Calculated properties

Compound & Symmetry & System & Theory & Remark & Substitution energy [eV] \\
\hline
NiAs-type AlP & P63/mmc & Ni substituting for Al, 1 in 18 & PET-OMat-S (machine-learned potential) & - & 0.73 \\
SnC$_2$O$_4$ (stannous oxalate) & C2/c & B$_\text{C}$, 1 in 12 & PET-OMat-S (machine-learned potential) & doubtful: it includes the strain energy of another functional's geometry & -0.79 \\